Simulation summary

| Compound | Symmetry | System | Functional | Remark | Result |
|---|---|---|---|---|---|
| monoclinic HfO₂ | - | point defect Os_Hf, charge 0, spin 1, about C1 symmetry, nucleus: O with 1 Os at 1.98 Å and 2 Hf at 2.07 to 2.09 Å, 1.98 Å from the atom with the most spin | HSE06 hybrid DFT | - | ¹⁷O A_iso -2.16 MHz; anisotropic ¹⁷O hyperfine coupling constant b (A∥ = a + 2b) -4.04 MHz; ¹⁷O nuclear quadrupole coupling e²Qq/h -4.27 MHz; asymmetry of the EFG tensor 0.70; atomic spin population (Voronoi partitioning) 0.044 electrons; integrated s spin density inside the atomic PAW sphere 0.001 electrons |
| monoclinic O₂Zr | - | Cl_O-F_O associate, charge +1, spin 1/2, on the O site with 3 Zr at a mean 2.09 Å and the O site with 3 Zr at a mean 2.09 Å, about C1 symmetry, nucleus: O with 4 Zr at 2.14 to 2.27 Å, 2.17 Å from the atom with the most spin | r2SCAN on HSE06 geometries | in a test radical the isotropic part was over 25% off the all-electron value | ¹⁷O A_iso -0.23 MHz; anisotropic ¹⁷O hyperfine coupling constant b (A∥ = a + 2b) -2.93 MHz |
| α-Al₂O₃ | R3̄c | point defect Auᵢ, charge 0, spin 1/2, about C1 symmetry, nucleus: O with 3 Al at 1.80 to 1.90 Å and 1 Au at 2.19 Å, 2.19 Å from the atom with the most spin | DD-PBE0 on HSE06 geometries | this charge is never the stable one | ¹⁷O A_iso -141 MHz; anisotropic ¹⁷O hyperfine coupling constant b (A∥ = a + 2b) -21.6 MHz; ¹⁷O nuclear quadrupole coupling e²Qq/h -1.67 MHz; atomic spin population (Voronoi partitioning) 0.128 electrons |